DFT results

At the r2SCAN level, EuINiO₆ (No. 149) shows a mean net atomic charge of Eu from Bader analysis of 2.15 e, a mean net atomic charge of Ni from Bader analysis of 1.37 e, a mean net atomic charge of I from Bader analysis of 3.63 e and a mean net atomic charge of O from Bader analysis of -1.19 e.
At the r2SCAN+rVV10 level, C₂₀H₁₂ClFO₂S (No. 2) shows a mean net atomic charge of C from Bader analysis of 0.05 e, a mean net atomic charge of H from Bader analysis of 0.09 e, a mean net atomic charge of O from Bader analysis of -1.24 e, a mean net atomic charge of S from Bader analysis of 1.41 e, a mean net atomic charge of Cl from Bader analysis of -0.27 e and a mean net atomic charge of F from Bader analysis of -0.69 e.